Calculated properties

solid Zr(C8H14NO2)2(OtBu)2 (C8H14NO2 has SMILES CC1(C)COC(C(C)(C)[O-])=N1) (molecular crystal, space group P21/c, 4 formula units per primitive cell, an ordered model of a disordered crystal) was studied in r2SCAN-D4//rev-vdW-DF2 (remark: the same calculation in rev-vdW-DF2 missed its lab check on differences between like compounds), where its magnitude of the static lattice energy (vibrations neglected) equals 119.1 kJ mol⁻¹, its subl. enthalpy (298 K, ΔE_static − 2RT approximation) equals 114.1 kJ mol⁻¹ and its D4 dispersion contribution to the static sublimation energy equals 84.1 kJ mol⁻¹.
Within r2SCAN on r2SCAN+rVV10 geometries, an Al atom (bonded to 3 C, and to N of the surface) of intact adsorbed AlEt3 on clean TiN(100) surface (coverage 0.86 per nm²) (remark: the hole is probably overscreened in this small cell) is found to have a net Bader charge of the core-ionized aluminum atom, core-hole charge included of 2.29 e and a Bader electron gain ΔN of the adsorbate in response to core ionization (overestimates the transferred charge) of 0.50.
the reaction Mo(N(CH3)2)4* + H* → Mo(N(CH3)2)3* + HN(CH3)2* on Mo(110) precovered with 4.6 H per nm² (1.75 nm² cell) was studied in rev-vdW-DF2, where its d(Mo–N) at the transition state for the bond being cleaved equals 2.33 Å, its N-H bond length in the transition state (forming bond) equals 1.29 Å, its transition-state imaginary-mode wavenumber with immobile slab atoms, sign dropped equals 978 1/cm, its Bader charge on the adsorbate in the transition state (net) equals -0.76 e and its zero-point energy correction to the forward activation energy equals -0.01 eV.
The reaction [CH3S]* + Ru(tmm)(CO)3 → [CH3S]Ru(tmm)(CO)2* + CO (Ru(tmm)(CO)3 = tricarbonyl(trimethylenemethane)ruthenium) at a full inhibitor layer of methanethiol (bound by MeSH → CH3S* + ½ H2; 6.3 per nm²), less one molecule per cell, on bare Ru(0001) (1.57 nm² cell) was studied in optB88-vdW//r2SCAN+rVV10 (remark: not checked against measurements; a spectator ligand has slipped on or left its metal; from a constrained structure, not a true saddle), where its apparent activation energy relative to the separated reactants equals -0.02 eV and its Ea from the adsorbed state equals 0.67 eV.
Within transition-state theory on rev-vdW-DF2//r2SCAN+rVV10, the etch step *ZnCl + HCl(g) → *ZnCl-Cl + H (on 1 O) (HCl splitting its H-Cl bond; once the site has reacted with 1 HCl) on pristine amorphous InGaZnO4 (at a site with one Zn that starts bonded to O at 1.96, O at 1.97, O at 2.05 and Cl at 2.30 Å, 1.16 nm² cell) (remark: not checked against measurements; a barrierless path may exist; one patch of a glass that a learned potential made; the reference surface relaxed to a lower form) is found to have a log10 reaction rate (s⁻¹ per free site, from gas, 1 Torr, 600 °C) of 4.5, a log10 of the rate constant in s⁻¹ for reaction from the adsorbed state at 25 °C of 9.5, a log10 of the rate constant in s⁻¹ for reaction from the adsorbed state at 250 °C of 10.9 and a log10 of the rate constant in s⁻¹ for reaction from the adsorbed state at 600 °C of 11.6.
Within PBE0-D3(BJ)/SMD//B3LYP-D4, the aqueous oxidation of the Si-Si bond of SiH2(OH)-Si(SiH3)2GeH3 (a cluster model of SiGe) by HO2⁻ (3 further explicit waters, etchant at 1 mol/L, multistep oxidation) (remark: this method missed its lab check) is found to have a Gibbs free energy of the reactant complex relative to the separated reactants at 25 °C of -11.3 kJ mol⁻¹, a free energy of the Si–O bond-forming transition state TS1 relative to the isolated reactants at 25 °C of 22.9 kJ mol⁻¹, a Gibbs free energy of the intermediate (adduct) relative to the separated reactants at 25 °C of 5.8 kJ mol⁻¹, a ΔG(TS2) vs. separated reactants (Si–O formation, Si–Si and O–O scission, H transfer, 25 °C) of 2.5 kJ mol⁻¹ and a product-complex free energy at 25 °C, referenced to the free reactants of -489.3 kJ mol⁻¹.
An ordered monolayer of the phosphonic acid C11H25O3P (R-PO(OH)2 → RPO3H* + H*, R = undecyl, H* on a surface anion) on bare monoclinic WO3(001) substrate (1.84 molecules per nm², 1 per cell) was studied in rev-vdW-DF2 (remark: not checked against measurements; protons moved, so the layer isn't quite the equation's product), where its ΔE_rxn per molecule (vs uncoated surface + gas, negative if favourable) equals -2.74 eV and its areal reaction energy ΔE/A (uncoated surface and gas as reference, ΔE < 0 favorable) equals -5.0 eV/nm².
An O atom (bonded to 2 Si at 1.61 to 1.62 Å with an angle of 120°; 3.3 Å from the defect's centre; 0.5 Å into the amorphous SiO2 from the interface) at a Si dangling bond (backed by three Si, a centre of the Pb family) (charge -1; 1.8 Å into the Si from the interface) in a stack of SiO2/Si(110) (model 2) was studied in HSE06 ΔSCF (remark: atoms' shifts narrowly missed their lab check; one small model of the interface), where its O 1s core-electron binding energy shift (ΔCEBE), zeroed at the interior average of the amorphous SiO2 film without the defect equals -1.65 eV.
Within r2SCAN + Landauer transport, the Σ11 (113)[1-10] symmetric tilt grain boundary in CsCl-type RuAl (remark: this method missed its lab check on pure metals' clean boundaries) is found to have a Sharvin-corrected specific resistance of 0.615 fΩ m², a mean electron reflectivity of 45.1 % and a Landauer G/A of 0.7332 ×10¹⁵ S/m².
Within transition-state theory on r2SCAN+rVV10, the reaction MoCl5 → MoCl4* + Cl* at a full inhibitor layer of trimethylamine (bound by NMe3 → C3H8N* + ½ H2; 3.4 per nm²), less one molecule per cell, on bare W(110) (1.48 nm² cell, gas at 10 Pa) (remark: not checked against measurements; an unconfirmed saddle; with estimated vibrations) is found to have an Arrhenius Ea of the reaction from the adsorbed state at 400 °C of 0.10 eV, a base-10 logarithm of the Arrhenius A factor for reaction from the adsorbed precursor state in s⁻¹ at 400 °C of 13.2, a log10 of the rate constant from the adsorbed state in s⁻¹ at 400 °C of 12.5 and a log10 of the reaction probability at 400 °C of 0.0.
V_O in a-Ga-Zn-O (Ga:Zn = 1:1) (162-atom sample no. 5) was studied in HISS + transition-state theory with r2SCAN prefactors (remark: a learned potential made the glass; not checked against measurements; the highest saddle's energy is only estimated; a lower path may be missing), where its log D (base 10, D in cm²/s) for the +2 charge state at 100 °C equals -23.8, its log D (base 10, D in cm²/s) for the +2 charge state at 200 °C equals -18.6, its log D (base 10, D in cm²/s) for the +2 charge state at 300 °C equals -15.4 and its log D (base 10, D in cm²/s) for the +2 charge state at 400 °C equals -13.4.
interstitial O in amorphous In-Ga-Zn oxide (In:Ga:Zn = 2:3:1) (at a site where it rests at charge 0 as a peroxide ion, with O bonded to Ga at 1.94 Å, In at 2.25 Å, Ga at 2.29 Å, and O bonded to In at 2.21 Å, In at 2.35 Å, Fermi level at the conduction band minimum, against ½O2) was studied in DFT-HSE06 (remark: a learned potential made the glass; not checked against measurements, and a related check on crystals missed; a single hole may be bound too weakly; one site in one model; a lower form of another sort isn't counted), where its formation energy at charge -1 equals 0.67 eV.
Within ωB97M(2)//ωB97M-V, the gas-phase reaction BHBr2 → BBr + HBr (remark: the same calculation in ωB97M-V missed its lab check on main-group barriers; the saddle lies below the separated products) is found to have a transition-state enthalpy relative to reactants at 298 K, one step of 344.5 kJ mol⁻¹.
The reaction SiH2Cl2(g) → SiHCl2* + H* (dissociative adsorption; SiHCl2 goes to the C atom and H to the Si atom) at two bonded surface atoms (bare Si and bare C) on otherwise H-covered 4H-SiC(11-20) (1.07 nm² cell) was studied in RPBE//r2SCAN+rVV10 (remark: r2SCAN+rVV10 missed its lab check on barriers), where its activation barrier from the adsorbed state equals 0.23 eV, its TS energy vs. separated reactants equals 0.44 eV, its energy barrier of the reverse step equals 1.77 eV and its maximum uphill energy along the reaction pathway, from any state to any later one equals 0.44 eV.
Within optB88-vdW//rev-vdW-DF2, a (11-21) slab of niobium disilicide (NbSi2) [P6_422] (outer planes as cut: NbSi/Si/Si/NbSi at depths of 0.0/0.1/1.5/1.6 Å) (remark: not checked against measurements) is found to have a work function of 4.45 eV. When NbSi2 (P6222) is measured, the work function is 4.2 eV.
Within r2SCAN on r2SCAN+rVV10 geometries, a slab model of the antipolar orthorhombic Pbca ZrO2 (001) surface (free-standing, 6 cation layers) (indexed on a 10.1 × 5.3 × 5.1 Å cell, at -1.5% biaxial strain, bare) (remark: not checked against measurements) is found to have a surface formation energy (mean of both faces, relative to the equally strained crystal) of 1.79 J m-2, an energy with respect to strain-free monoclinic bulk (P21/c) of 547.7 meV per cation, a ΔE_bulk of the parent crystal at the same strain vs. the strain-free m-phase (P21/c) of 68.8 meV per cation and a magnitude of the vacuum-level offset between the two faces of 0.00 eV.